Simulation summary

compound	space group	case	functional	remark	result
hexagonal GaN	-	substitutional Li on the Ga site neighboring substitutional Zn on the Ga site, M_tot = 2 μ_B at q = +1, M_tot = 1 μ_B at q = 0	HISS	this method missed its lab check	E(+1/0) - E_VBM 0.94 eV; E_CBM - E(+1/0) 3.12 eV
clean Si(001)-(2×1) surface	-	band of the bend of GeH bonded to Ge and two Si (2 modes per cell) at the reacting site after the step Ge2H6(g) → Ge2H5* + H* (at the two atoms of one dimer (bare Ge and bare Ge)), simulation cell of 2.4 nm²	GGA-PBEsol	the product may have lower forms	intensity-weighted mean harmonic frequency 533 cm^-1
second transition state in the aqueous cleavage of the Si-Si bond of SiH(SiH3)(OH)-SiH3 (a cluster model of silicon) by HF2⁻ with NH4⁺	-	3 further explicit waters, etchant at 1 mol/L, its parts already together, associative path; at this point: Si-Si breaks and 3 H transfers	B3LYP-D4/C-PCM	-	Si–Si distance to the leaving group 3.577 Å; imaginary frequency magnitude 60 cm^-1
Si0.5Ge0.5(100), with OH on each dimer's Si and H on its Ge, on alternate sides of the row	-	etch step (*GeH)(*Si)2Si(OH) + HCl(g) → (*GeH)(*Si)SiCl(OH) + *SiH (HCl breaking the Si-Si back bond), at a site where one Si atom starts bonded to O at 1.66, Si at 2.35, Si at 2.37, Ge at 2.47 Å, 1.22 nm² cell	transition-state theory on r2SCAN+rVV10	this method missed its lab check on barriers; a lower path may exist; one random arrangement of the alloy	log10 of the pseudo-first-order rate constant in s⁻¹ per free site, from the gas at 1 Torr and 25 °C -14.0; log10 of the pseudo-first-order rate constant in s⁻¹ per free site, from the gas at 1 Torr and 250 °C -6.8; log10 of the pseudo-first-order rate constant in s⁻¹ per free site, from the gas at 1 Torr and 600 °C -2.9; common logarithm of the elementary-step rate constant in s⁻¹ at 25 °C, referenced to the adsorbed state -11.6; common logarithm of the elementary-step rate constant in s⁻¹ at 250 °C, referenced to the adsorbed state -1.3; common logarithm of the elementary-step rate constant in s⁻¹ at 600 °C, referenced to the adsorbed state 4.3
hydroxylated α-quartz SiO2(0001) with 9.7 geminal Si–OH per nm²	-	band of the bend of OH bonded to Si (the higher in wavenumber of 2 such; 3 modes per cell) at the reacting site after the step O-H* + HfCl4 → O-HfCl3* + HCl, simulation cell of 1.4 nm²	GGA-PBEsol	not checked against measurements; the product may have lower forms	IIR per cell (E ⊥ surface) 1.6 km/mol
bare Rh(111)	-	band of the up-and-down vibration of H bonded to three Rh (one mode per cell) at the reacting site before the step Br* + H* → HBr (earlier: HBr dissociates at a bond to H), 1.0 nm² cell	rev-vdW-DF2	not checked against measurements	IIR per cell (E ⊥ surface) 0.1 km/mol
O vacancy with added NH near the interface of SiO2 on Si0.5Ge0.5(001) strained to Si	-	0.3 angstroms inside the Si0.5Ge0.5 from interface 1	HISS	one site in one model; not checked against measurements	passivation reaction energy (negative if exothermic) exchanging atoms with N2 molecules and H2 molecules at a Fermi level at mid-gap of Si0.5Ge0.5 -2.99 eV; passivation reaction energy (negative if exothermic) from NH3, releasing H2 (Fermi level at mid-gap of Si0.5Ge0.5) -1.76 eV
VN	P-6m2	substitutional Ge on the N site	r²SCAN	-	q_Bader(Ge) -0.58 e; magnetic moment on the Ge atom 0 μB; Ω_rel 13.1 Å3; closest Ge-V contact 2.22 Å; closest Ge-N contact 2.68 Å
Ni3Al	Pm-3m	randomly placed interstitial O atoms, 2.9 per 100 lattice sites, begun with parallel moments, atoms at rest, averaged over directions, two spin channels in parallel	LDA + Kubo-Greenwood on PBEsol geometries	not checked against measurements; spin mixing could raise it; any ferromagnetism of this host is weak, and may not be real	ρ_res 77.8 micro-ohm cm; concentration-normalised residual resistivity of the defects 27 μΩ cm per % of sites
amorphous In-Ga oxide (In:Ga = 3:1)	-	Ga atom (bonded to 4 O at 1.82 to 1.86 Å), defect-free, quenched sample 8	LAK on r2SCAN geometries	such values missed their lab check; a learned potential made the glass; the sign means little, as η is near 1	NQCC C_Q for Ga-71 9.8 MHz
shorted FeCAP made of (001)-oriented Pca21 HfO2 and W(110) electrodes	-	8 cation planes thick, bcc W strained to fit the film, abrupt single-domain model, polarization counted from cubic fluorite, with 1 O removed for each outermost cation at its top interface, polarized away from the top interface	RPBE on r2SCAN+rVV10 geometries	not checked against measurements	shift in the top-electrode electron injection barrier, referenced to the stoichiometric interface -0.15 eV
single Y impurity in carbon-doped silicon oxide (SiCOH) with 25% CH2 bridging	-	charge state +2, averaged over the lowest-energy site in each cell	r²SCAN	this method missed its lab check; the glass is a bond-switching model	minimum interatomic distance to Y 2.35 Å
wurtzite AlN	P63mc	Sc on Al's site next to a vacancy of Al, net spin 3 μB at charge 0 and 2 μB at charge -1	r²SCAN	the spin is unsure; such values missed their lab check	PL FWHM (0 K, electron capture, initial charge 0) 0.43 eV; full width at half maximum of the emission band at 0 K for hole capture at charge -1 0.42 eV
Al8SbAs7	F-43m	interstitial Cr, an ordered alloy, in the growth that favours it most, with chemical potentials relative to the elements of -0.11 eV for Cr	r2SCAN with HSE06 band edges	a lower state may be missing; the defect may not keep this charge in a larger cell; an unsure finite-size correction; not checked against measurements	E_f(q = +3, EF = E_VBM) 1.04 eV
polar Pca2₁ phase of Hf0.5Zr0.5O2 with 3.12 cat.% Ba and compensating vacancies on 1.56% of O sites	-	Zr16Hf15BaO63 SQS (one configuration), (001) film strained biaxially by -2%, collective polarization reversal with role reversal of polar and spacer layers	r²SCAN	the same calculation in r2SCAN+rVV10 missed its lab check; real films switch at far lower fields	intrinsic coercive field from the maximum slope of the switching path, forward 13.6 MV/cm; intrinsic coercive field from the maximum slope of the switching path, backward 10.9 MV/cm
gaseous Ni(NMe2)	-	name: (dimethylamido)nickel	G0W0@ωB97X-D3(BJ)//ωB97X-D3(BJ)	not checked against measurements	EB of occupied level 1 (numbered from the HOMO, degenerate levels grouped) 7.2 eV; EB of occupied level 2 (numbered from the HOMO, degenerate levels grouped) 7.4 eV; EB of occupied level 3 (numbered from the HOMO, degenerate levels grouped) 7.7 eV; EB of occupied level 4 (numbered from the HOMO, degenerate levels grouped) 8.0 eV; EB of occupied level 5 (numbered from the HOMO, degenerate levels grouped) 8.2 eV; EB of occupied level 6 (numbered from the HOMO, degenerate levels grouped) 8.3 eV
subsurface interstitial N under the Cu(111) surface	-	the most weakly bound atom of an adsorbed layer of 9.9 N atoms/nm² (5 per cell), with the others left on the surface, most stable site up to 2.15 Å deep	rev-vdW-DF2	the layer reconstructs the surface, and other reconstructions may be lower; metastable, as a structure with a displaced host atom lies over 1 eV lower	lowest of three vibrational eigenfrequencies with only the N atom free to move 456 cm^-1; ν_mid(N) (middle of 3 modes, fixed host) 521 cm^-1; wavenumber ν̃ of the highest of three localised nitrogen vibrations in a static lattice 560 cm^-1
reaction MoH2Cp2* → MoHCp2* + H* on Mo(110) precovered with 10.3 CO per nm²	-	A = 1.75 nm²	rev-vdW-DF2	this method missed its lab check on clean surfaces' barriers	ΔΔE_TS (covered − clean, each vs. gas phase) 3.09 eV
carbon dangling bond with three silicon back bonds near the interface between SiO2 and the polar surfaces of 4H-SiC	-	0.8 Å into the 4H-SiC from interface 2, the C face, (000-1), of 4H-SiC against SiO2, total charge 0, reaction: C-H + HCl → C-Cl + H2	HSE	one path at one site in one model; the products have a lower arrangement; not checked against measurements	relative energy of the final state (zero = neutral passivated site alone + HCl gas) 5.13 eV
reaction Ru(Me-amd)2(CO)2* → Ru(CH3NC(CH3)NCH2)(Me-amd)(CO)2* + H* on Al/Ru-terminated RuAl(110)	-	Me-amd: N,N'-dimethylacetamidinate	r2SCAN+rVV10//rev-vdW-DF2	the same calculation in rev-vdW-DF2 missed its lab check; the slab's lower magnetic state isn't used	intrinsic activation energy of the surface step, from the adsorbed reactant 0.30 eV; apparent activation barrier, referenced to the gas-phase reactant -4.59 eV
B interstitial at the coincidence-site interface between Si-terminated NiSi2(111) and Ta-terminated WC-type TaN(0001)	-	most favorable segregation site, 1 solute per 0.88 nm², supercell with 7:12 surface cells, rotation angle 10.9°, in-plane strains in TaN of -1% and -1%	r²SCAN	an idealized interface, with no sites tried inside the TaN	shortest B–Si interatomic distance involving the solute 2.07 Å; shortest B–Ni interatomic distance involving the solute 2.12 Å; shortest B–Ta interatomic distance involving the solute 2.38 Å; Bader charge of the B solute -1.10 e; atomic volume of the B solute (Voronoi) 11.0 Å3
rutile TiO2	P4_2/mnm	substitutional Ni on the Ti site, charge +2, spin 1, about Cs symmetry, nucleus: O with 3 Ti at 1.93 to 2.04 Å, 2.75 Å from the atom with the most spin	DD-PBE0 on HSE06 geometries	a lower, rearranged state exists; the ground state is unsure	¹⁷O A_iso -4.30 MHz; ¹⁷O anisotropic hfi parameter (A∥ − a)/2 2.62 MHz; e²qQ/h for ¹⁷O -1.59 MHz; Voronoi spin population of the atom 0.057 electrons
single Y adatom on the Ag(111) surface	-	-	transition-state theory on r2SCAN+rVV10	this method missed its lab check on barriers; only a scale, as the barrier is under 3 kT	hop frequency per pathway in the easiest direction at 25 °C 7.2e+11 s⁻¹; hop frequency per pathway in the easiest direction at 100 °C 8.4e+11 s⁻¹; hop frequency per pathway in the easiest direction at 250 °C 1e+12 s⁻¹; hop frequency per pathway in the easiest direction at 400 °C 1.1e+12 s⁻¹
decomposition of Al(CH3)Cl* to AlCl* + CH3* on Al(CH3)-covered Al/Rh-terminated RhAl(110) at 5.9 Al(CH3)/nm²	-	A = 1.01 nm²	r2SCAN+rVV10//rev-vdW-DF2	the same calculation in rev-vdW-DF2 missed its lab check on clean surfaces' barriers; the layer rearranges into a higher form than its reference, and a lower one may exist; a lower path, on which other bonds change too, may exist; only an estimate, as no saddle converged	intrinsic activation energy of the surface step, from the adsorbed reactant 3.75 eV; reverse activation barrier from the separately adsorbed products 2.51 eV; ΔΔE_TS (covered − clean, each vs. gas phase) 3.59 eV
a-Nb2O5	-	reaction Nb-O + HF → Nb-F + H-O of one molecule with one Nb-O bond, attack on Nb bonded to 5 O, cleaving one typical 1.83 Å bond to O that bridges 2 Nb at 136°	PBE0-D3(BJ) on r2SCAN+rVV10 geometries	barely checked against measurements; a learned potential made the glass; other bonds change too; probably about 0.2 eV too low, to judge by coupled cluster on molecules; the search is unsure in glasses with a metal; the attacked bond doesn't fully break; a higher saddle may lie on the way	ETS (vs. free gas + empty glass) 0.81 eV; activation barrier ΔE‡ referenced to the molecule's most stable precursor state at the bond 1.25 eV
wurtzite ZnO(10-10) face after fluorination to 11.9 F atoms per nm²	-	F atom (in F6W; bonded to W; one of 2 alike) of reacted WF6 (split into F5W (on O and Zn) and F (on Zn)), surface coverage 0.75 nm⁻²	PBEsol ΔSCF on r2SCAN+rVV10 geometries	not checked against measurements; the surface is metastable, as it has a lower form; other products may be lower; less sure, as electrons probably drifted into a level that the hole pulls down	chemical shift ΔEb of the fluorine 1s binding energy relative to fluorine bonded to tungsten in WF6 vapour -1.43 eV
polar orthorhombic (Pca21) HfO2 with Sr on 6.25% of the cation sites and compensating vacancies on 3.12% of the O sites	-	(111) film at -2% biaxial strain, one quasi-random Hf30Sr2O62 cell, uniform polarization reversal with oxygen crossing the cation planes, through Pbcm	r2SCAN+rVV10	this method missed its lab check; real films switch at far lower fields	intrinsic coercive field from the maximum slope of the switching path, forward 15.9 MV/cm; intrinsic coercive field from the maximum slope of the switching path, backward 18.8 MV/cm
Al	Fm-3m	Co on a lattice site	RPBE on r2SCAN geometries	not checked against measurements	heat of solution of Co from bulk cobalt -0.64 eV
h-BN	-	substitutional Mg on the B site neighboring substitutional Si on the B site, in the +1 charge state with spin 1/2, roughly C1 point symmetry, at the measured lattice	r2SCAN on HSE06 geometries	-	integrated spin density summed over all B sites 0.01 electrons; integrated spin density summed over all Mg sites 0.00 electrons; integrated spin density summed over all N sites 0.98 electrons; integrated spin density summed over all Si sites 0.01 electrons
α-AlF3(01-12) at its sixfold-coordinated site	-	reaction Al(NMe2)2* + F* → Al vacancy + AlF(NMe2)2(g) at a top Al atom (originally bonded to 6 F), cell area 1.92 nm²	ωB97M-V//r2SCAN+rVV10	not checked against measurements; a state may be metastable	ΔE_des of the etch product 5.16 eV
clean (-111) face of HfO2 in the monoclinic phase	-	C atom (bonded to H, 2 C and Mg; one of 3 alike) of intact adsorbed MgCp2, surface coverage 0.76 nm⁻²	r2SCAN on r2SCAN+rVV10 geometries	partly dissociated, with a bond stretched by over 18%	atoms-in-molecules (AIM) charge on C in the ground state -0.25 e; C Bader charge (core-hole state, incl. hole charge) -1.32 e; Bader electrons gained by the adsorbate upon core-hole creation (overestimates the charge transfer) 0.20; difference between the highest and lowest initial-state C 1s shifts of like atoms 0.07 eV
Si2N2O	Cmc21	Cu on Si's site, net spin 2 μB at charge -1 and 1 μB at charge -2	HSE06 + one-dimensional multiphonon theory	from an extrapolated curve; other routes probably dominate; depends on where the coupling is taken; such values missed their lab check badly, and real capture can be far faster	σp (direct multiphonon, 300 K, q = -2) 1.8e-20 cm²; σp (direct multiphonon, 150 K, q = -2) 1.7e-20 cm²; σp (direct multiphonon, 450 K, q = -2) 3.9e-20 cm²; hole capture coefficient Cp at 300 K by direct multiphonon capture, initial charge state -2 1.4e-13 cm³/s; thermal activation energy of σp near 300 K, hole capture by the defect in charge state -2 0.03 eV